Calculated properties

## Ta3Zr3VBi2 (P-62m)
PET-OMat-S (machine-learned potential) results
energy of formation: -0.03 eV per atom

## monoclinic ordered Co3Al2.5Ga1.5 (Pm), ordering with Pm symmetry, 50% of pairs unlike
r2SCAN+rVV10 results
remark: doubtful: it includes the strain energy of another functional's geometry
energy of formation: -0.33 eV per atom

## CdSnS2 (Pmmm)
r2SCAN meta-GGA results
energy of formation: -0.54 eV per atom

## orthorhombic AuPdNiGa (Pmmm)
DFT-LDA results
energy of formation: -0.34 eV per atom